Simulation summary

r2SCAN predicts that SnWO5 (space group I4mm) (with the lattice vectors of TiWO5) (remark: doubtful) has a hole effective mass mh* harmonically averaged over directions of 1.404 mₑ. PBE predicts that HfMoN2 (space group P-6m2) (under biaxial strain of -1.5% in the (0001) plane) has an electronic density of states near the Fermi level (within about 0.2 eV) of 0.386 states/eV per atom, a mean Fermi velocity ⟨vF⟩ of 4.473 10⁵ m/s, a strain energy of 9.914 meV per atom and an average of the two in-plane principal stresses (tension taken as positive) of -8.814 GPa. GLLB-SC predicts that SrMgF4 (space group P4/nmm) has a calculated Eg of 11.49 eV. PBEsol gives Cs2SeBrF6 (space group Fm-3m) an electronic density of states near the Fermi level (within about 0.2 eV) of 0.393 states/eV per atom.